Na_W in a-W₅₀Si₂₀N₃₀, mean over sites
functional: PBEsol on r2SCAN geometries
remark: not checked against measurements; a learned potential made the glass; some hops differ from the host atom's; only 1 site gave a value; sites were chosen for an easy hop of the host's atom
activation energy of the vacancy hop relative to that of W itself (difference in barriers minus vacancy binding): -1.35 eV

Rh on W's site in amorphous WN, mean over sites
functional: RPBE on r2SCAN geometries
remark: not checked against measurements; a learned potential made the glass; some hops end in hardly any well; some hops differ from the host atom's; only 2 sites gave a value; sites were chosen for an easy hop of the host's atom
activation energy of the vacancy hop relative to that of W itself (difference in barriers minus vacancy binding): -0.42 eV

In_W in a-WSi₂, mean over sites
functional: PBEsol on r2SCAN geometries
remark: not checked against measurements; a learned potential made the glass; some hops differ from the host atom's; only 1 site gave a value; sites were chosen for an easy hop of the host's atom
activation energy of the vacancy hop relative to that of W itself (difference in barriers minus vacancy binding): -2.29 eV